DFT results

Sr2PdPt3Al4 in P-4m2 | r²SCAN | ΔE$_f$: -1.01 eV per atom